Within vdW-DF-cx, the (100) surface of CoPtPdNi [I-4m2] (7.5 Å film) (remark: doubtful: it includes the strain energy of another functional's geometry) is found to have a γ_surf of 2.57 J/m².
Within r2SCAN+D3(BJ), neutral antisite selenium on the sulfur sublattice (Se_S) (site 4 of 6) in Ti2Sn3S6Se4 [No. 156] (supercell size: 45 atoms) is found to have an average outward displacement of the defect's nearest neighbors of 0.040 Å and a largest displacement magnitude among host-lattice atoms of 0.047 Å.
A neutral oxygen interstitial (O_i) in LaSc2O4 [No. 227] (supercell size: 56 atoms) was studied in DFT-r2SCAN, where its largest displacement magnitude among host-lattice atoms equals 1.345 Å.
Au9AgIn2 [No. 123] was studied in DFT-r2SCAN, where its unit cell dimension a equals 4.149 Å and its c equals 12.60 Å.